Calculated properties

r2SCAN+rVV10 predicts that Y₄Sb₃Te₅ (space group P4̄2m, No. 111) has a shear modulus G of 37 GPa and a Young's modulus of elasticity of 95 GPa.

r2SCAN+rVV10 gives CaNiGa₂ (space group Cmcm, No. 63) a shear modulus G of 41 GPa and a Young's modulus of elasticity of 103 GPa.

r²SCAN gives half-Heusler ZrPdPb (space group F-43m) a shear modulus G of 53 GPa and a Young's modulus of elasticity of 137 GPa.

r2SCAN+U predicts that CoAlO₃ (space group R3̄, No. 148) has a shear modulus G of 161 GPa and a Young's modulus of elasticity of 401 GPa.

GGA-PBEsol predicts that Cr4AlB4 (space group Immm) has a shear modulus G of 211 GPa and a Young's modulus of elasticity of 503 GPa.

r²SCAN predicts that Rb3Ca2Mo2O8(AsO4) (space group C2/c) has a shear modulus G of 24 GPa and a Young's modulus of elasticity of 62 GPa.

r2SCAN+rVV10 predicts that Ge₄O₃F₉ (space group R3, No. 146) has a shear modulus G of 38 GPa and a Young's modulus of elasticity of 92 GPa.

r2SCAN+rVV10 gives BeAl₂Se₄ (space group I4̄, No. 82) a shear modulus G of 34 GPa and a Young's modulus of elasticity of 85 GPa.

GGA-PBEsol gives BeW6O12 (space group R3) a shear modulus G of 86 GPa and a Young's modulus of elasticity of 215 GPa.

r2SCAN+rVV10 gives YBiTe (space group P3m1, No. 156) a shear modulus G of 19 GPa and a Young's modulus of elasticity of 47 GPa.

r²SCAN gives CaCoGe (space group P4/nmm, No. 129) a shear modulus G of 45 GPa and a Young's modulus of elasticity of 110 GPa.

GGA-PBEsol gives K6AlO3 (space group P-1) a shear modulus G of 3 GPa and a Young's modulus of elasticity of 8 GPa.

r2SCAN+U gives Bi₅V₃O₁₅ (space group P1, No. 1) a shear modulus G of 28 GPa and a Young's modulus of elasticity of 71 GPa.

r2SCAN+rVV10 predicts that LiBeSb (space group R3m, No. 160) has a shear modulus G of 53 GPa and a Young's modulus of elasticity of 123 GPa.

r2SCAN+U predicts that Lu2BiGa3Mo2O12 (space group I41/acd) has a shear modulus G of 65 GPa and a Young's modulus of elasticity of 173 GPa.

r²SCAN gives GeSi₄O₂S₄ (space group I4̄m2, No. 119) a shear modulus G of 26 GPa and a Young's modulus of elasticity of 65 GPa.

r2SCAN+U gives MoReO₆ (space group Fm3̄m, No. 225) a shear modulus G of 131 GPa and a Young's modulus of elasticity of 334 GPa.

r²SCAN gives Mn₃Co₂Ni (space group P3̄m1, No. 164) a shear modulus G of 102 GPa and a Young's modulus of elasticity of 260 GPa.

r²SCAN gives TaNiIr (space group Pnma) a shear modulus G of 100 GPa and a Young's modulus of elasticity of 268 GPa.

r²SCAN predicts that AlSF (space group I4̄m2, No. 119) has a shear modulus G of 54 GPa and a Young's modulus of elasticity of 138 GPa.

r2SCAN+U gives breathing pyrochlore LiGaCr₄O₈ a shear modulus G of 82 GPa and a Young's modulus of elasticity of 212 GPa.

r²SCAN predicts that Ta₂CuC (space group R3̄m, No. 166) has a shear modulus G of 61 GPa and a Young's modulus of elasticity of 166 GPa.

r²SCAN predicts that Ra₃GaN₃ (space group P6₃/m, No. 176) has a shear modulus G of 16 GPa and a Young's modulus of elasticity of 42 GPa.

r²SCAN gives ordered Mg₀.₈₇₅Zn₀.₁₂₅O (space group P4/mmm, No. 123) a shear modulus G of 126 GPa and a Young's modulus of elasticity of 303 GPa.